Computed values

Calculations on cubic YCu3Ti4O12 (No. 204) with r²SCAN+U yield a magnetisation of 0.11 T and a spin polarisation at Fermi level of -100 %. Calculations on rhombohedral Na2InPuI6 (No. 146) with r²SCAN+rVV10 yield a volume of 40.6 Å³ per atom. With DFT (r2SCAN), we obtain for tetragonal AgAu2Zn2 (No. 127) a states at the Fermi level of 0.26 per eV per atom. With DFT (r2SCAN), we obtain for orthorhombic W3FeB4 (No. 25) a largest spin moment within a sphere of 2.42 μB. Calculations on tetragonal CsAmCl3 (No. 127) with r²SCAN+rVV10 shifted to the HSE06 gap yield a refractive index at 589 nm (across c) of 1.95 and a refractive index at 589 nm (along c) of 2.01. With DFT (r2SCAN), we obtain for tetragonal Ag3Au4Ge (No. 139) a nearest neighbours (Ag–Au) of 2.88 Å and a nearest neighbours (Au–Ge) of 2.88 Å. Calculations on cubic Zr3Pd (No. 223) with DFT (r2SCAN) yield a plasma frequency of 4.01 eV, a rms Fermi velocity of 3.04 ×10⁵ m/s and a resistivity times mean free path of 10.3 ×10⁻¹⁶ Ω m². With DFT (r2SCAN), we obtain for monoclinic La2C2F (No. 15) a unscreened plasma energy of free electrons of 2.65 eV, a least unscreened plasma energy over polarisations of 0.67 eV, a lowest plasmon of 10.12 eV, a sunlight absorbed by an opaque piece of 58 %, a daylight through a 10 nm film of 46 % and a width of hyperbolic range of 0.22 eV. Calculations on tetragonal ordered Cs0.5K0.5MgBi (No. 99) with hybrid DFT (HSE06) yield a calculated least direct gap of 1.03 eV, a calculated band gap with spin-orbit coupling of 0.31 eV and a calculated least direct gap with spin-orbit coupling of 0.42 eV. Calculations on tetragonal LaRuPF (No. 129) with DFT (r2SCAN) yield a states at the Fermi level of 0.54 per eV per atom. With DFT (r2SCAN), we obtain for tetragonal Ti4N3 (No. 139) (remark: metallic, and in good metals electrons carry most of the heat) an electronic thermal conductivity by Wiedemann Franz at 300 K of 18 W/(m K), a bulk over shear modulus of 2.18, a longitudinal sound speed of 8.79 km/s, a transverse sound speed of 4.69 km/s, a mean sound speed of 5.24 km/s, a Debye temperature of 707 K and a minimum lattice thermal conductivity of 2.1 W/(m K). Calculations on monoclinic Cs2Rb3IrO6 (No. 12) with DFT (r2SCAN) yield a volume of 20.5 Å³ per atom.